First-principles data

We ran r2SCAN meta-GGA on the (110) surface of Y₅RuIr₄ (P4/mmm) (4.8 Å film) and found that its E_vac − EF is 3.23 eV. When the (110) surface of ScPtGaAl (Cmc2₁) (11.5 Å film) is calculated with HSE06 hybrid DFT, the E_vac − EF is 3.38 eV. We ran r²SCAN+SOC on the (100) surface of La₂PtGa (P2₁/m) (5.7 Å film) and found that its E_vac − EF is 2.65 eV. When the (101) surface of Sr2Ag (I4/mcm) (13.2 Å film) is calculated with HSE06 hybrid DFT, the E_vac − EF is 2.55 eV. When a (100)-oriented film of Ti₅Sn (about 8 Å thick) is calculated with DFT (PBEsol), the E_vac − EF is 4.06 eV. When an atomically thin sheet of ZrNbSe₄ (P2/m) (1 layer) is calculated with rev-vdW-DF2 (remark: doubtful), the E_vac − EF is 5.26 eV. We ran DFT (PBEsol) on the (101̄0) surface of Mg₃Y₃Rh₂Zn (P6̄2m) (6.4 Å film) and found that its E_vac − EF is 3.23 eV. When the (001) surface of CaIn₃Bi₂ (C2/c) (8.9 Å film) is calculated with DFT (PBEsol) (remark: doubtful: the cells may differ in a second way, such as a distortion that only some of them made, so their differences needn't come from the stated change), the E_vac − EF is 3.92 eV. When a (100)-oriented film of Sc₂AlN₃ (about 11 Å thick ({211} on the underlying cubic axes), with Y for the outermost Sc) is calculated with DFT (PBEsol), the E_vac − EF is 3.22 eV. When the (010) surface of V₃W₃Cr₂ (Immm) (4.3 Å film) is calculated with HSE06 hybrid DFT, the E_vac − EF is 4.72 eV. We ran DFT-LDA on N_S (site 3 of 7) in a sheet of W₅S₇Se₃ (1 in 14) (remark: doubtful) and found that its E_vac − EF is 5.50 eV. When the (101̄1) surface of MgPd₃Au₃ (P6₃/m) (7.6 Å film) is calculated with vdW-DF3-opt2, the E_vac − EF is 4.84 eV.